Task: estimate the r2SCAN+rVV10 result for Zn2GaO2N [Cmc2_1].
Answer: volume 11.6 Å³/atom

Q: What does DFT (r2SCAN) give for RhPSe [P213]?
A: The volume is 16.5 Å³/atom.